Simulation summary

1. orthorhombic ErSBr (Pmmn): TASK net moment 1.00 μB/atom
2. rhombohedral HfTi2Cr2N5 (R3m): HSE12 net moment 0.53 μB/atom
3. tetragonal Cu4MnTe4 (I-42m): PBEsol+SOC net moment 0.38 μB/atom
4. orthorhombic Co4Al3Ge (Pmmm), uniaxial [001] strain of -2%: WC net moment 0.00 μB/atom